MoRh (space group Cmmm) / HSE06 / near-Fermi-level density of states (DOS, window half-width ≈ 0.4 eV) 0.433 states/eV per atom
Ge13C (space group I-4m2), +2% biaxial strain in (001), no Poisson relaxation / GFN1-xTB (tight binding) / near-Fermi-level density of states (DOS, window half-width ≈ 0.4 eV) 0.101 states/eV per atom / strain energy 9.426 meV per atom / mean in-plane normal stress in the tension-positive convention 3.150 GPa
MnPt4 (space group I4/m) / r2SCAN / near-Fermi-level density of states (DOS, window half-width ≈ 0.4 eV) 0.876 states/eV per atom / spin polarization ratio near the Fermi energy 0.40 % / highest zone-center phonon frequency of the computed cell 201.5 cm-1 / highest spin moment of any atom 4.192 Bohr magnetons
TiNbB4 (space group Pmmm), SL with (m, n) = (1, 1) / PBEsol / near-Fermi-level density of states (DOS, window half-width ≈ 0.4 eV) 0.245 states/eV per atom / direction-averaged Drude plasma frequency 6.657 eV / direction-averaged ρλ 8.739 10⁻¹⁶ Ω m²